{"compound": "clean W(110) surface", "system": "band of the antisymmetric C-H stretch of CH2 bonded to C and S (mixed with the antisymmetric C-H stretch of CH3 bonded to C; one mode per cell) at the reacting site after the step EtSH → SEt* + H* (EtSH dissociates at a bond to H), 1.1 nm² surface cell", "method": "DFT-PBEsol", "remark": "such values missed their lab check in r2SCAN+rVV10; the product may have lower forms", "harmonic wavenumber [cm-1]": 3044}